Calculated properties

When CrFe2As (#63) is calculated with r²SCAN, the calculated density is 7.17 g/cm³, the E_hull (compound itself excluded from the hull) is 59 meV/atom, the cohesive energy (E_coh) is 4.06 eV atom⁻¹ and the DOS(EF) is 0.57 per eV per atom.

When NaAlGeO4 (#10) is calculated with r2SCAN+rVV10, the bulk elastic modulus is 93 GPa.